HSE06 + SOC predicts that In0.875Al0.125As/InAs0.625P0.375 on InP(001) has a CBO (InAs0.625P0.375 relative to In0.875Al0.125As) of 0.001 eV, a VBO (In0.875Al0.125As relative to InAs0.625P0.375) of 0.096 eV, a calculated E_g(In0.875Al0.125As) of 0.600 eV and a calculated E_g(InAs0.625P0.375) of 0.697 eV.
r2SCAN+rVV10 gives the Hf3Ge2(100)/HfSi2(010) interface a work per unit area to separate the interface into two free surfaces of 4.35 J/m^2, a closest atomic contact across the interface of 2.48 Å and a ΔΦ (Hf3Ge2 relative to HfSi2) of -0.29 eV.
r2SCAN+rVV10 gives Pnma ZrPtGe(001) on I4/mmm KAgO(110) a closest atomic contact across the interface of 1.91 Å and a potential step due to the interface dipole of 2.35 eV.
r²SCAN predicts that Tl incorporated on Ge or Si sites at the boundary between the Si0.5Ge0.5 layer and the underlying Si(110) (1.19×10¹⁴ per cm²) (remark: the alloy is an ordered stand-in) has a dopant segregation energy (interface minus Si bulk) of -0.17 eV, an E_seg (relative to bulk Si0.5Ge0.5) of 0.02 eV and a site energy inside Si0.5Ge0.5 with respect to that inside Si of -0.20 eV.
r2SCAN+rVV10 with HSE06 band edges predicts that B4C(010) contacted by Ti2GaN(10-11) (remark: this method failed a lab check: a barrier's change between two metals on one substrate) has a barrier height Φ_Bn of 2.11 eV and a barrier height Φ_Bp of 1.67 eV.
r2SCAN+rVV10 gives the rhombohedral Al2O3(0001)/Sb2Te3(0001) interface a work per unit area to separate the interface into two free surfaces of 0.37 J/m^2, a closest atomic contact across the interface of 2.95 Å and a potential step due to the interface dipole of 0.79 eV.
r²SCAN gives type-A NiSi2 contact on Si(111), NiSi2(111)∥Si(111), with Ge dopant atoms on interfacial Si sites (1.95×10¹⁴ per cm²) (remark: an idealized interface; this method failed its lab check) an energy at the Si site in bulk NiSi2 relative to the main interface site of 0.48 eV.
r2SCAN with HSE06 band edges gives a ScPt3/SiGe(001) Schottky junction (remark: this method failed its lab check) a barrier height Φ_Bn of 0.65 eV and a barrier height Φ_Bp of 0.38 eV.
r2SCAN with HSE06 band edges predicts that a LaOs2/6H-SiC(0001) Schottky junction (remark: this method failed its lab check) has a barrier height Φ_Bn of 0.40 eV and a barrier height Φ_Bp of 2.51 eV.
r2SCAN+rVV10 with HSE06 band edges predicts that Al(111) on YAlO3(100) (orthorhombic perovskite structure) has a barrier height Φ_Bn of 2.79 eV.
r2SCAN with HSE06 band edges gives the interface between crystalline Mo3HfN4 and amorphous HfO2 (remark: a learned potential made the glass; doubtful) a barrier height Φ_Bp of 4.09 eV.
r2SCAN with hybrid band edges predicts that amorphous Ca0.9Si0.1O1.1/4H-SiC (remark: a learned potential made the glass) has a hole barrier height of 2.705 eV.
r2SCAN with HSE06 band edges predicts that a Gd5Si3/Si(111) Schottky junction, with segregated H (remark: this method failed its lab check; 4f levels left out) has a barrier height Φ_Bn of 0.32 eV and a barrier height Φ_Bp of 0.80 eV.
a dielectric-dependent hybrid + SOC gives the β-Ga2O3/β-Al1.25In0.5Ga0.25O3 heterojunction on a (−201) β-Ga2O3 substrate a CBO (β-Al1.25In0.5Ga0.25O3 relative to β-Ga2O3) of 0.624 eV, a calculated E_g(β-Ga2O3) of 5.050 eV and a calculated E_g(β-Al1.25In0.5Ga0.25O3) of 5.586 eV.
r²SCAN predicts that the interface between largely disordered La3Cu and amorphous Al2O3, with 4.5 O/nm² at the interface (remark: a learned potential made the glass; this method failed its lab check) has an effective workfunction Φ_eff of 3.213 eV.
r2SCAN+rVV10 predicts that the GaN(11−20)–Pd(111) interface has an interface distance d_int of 1.97 Å.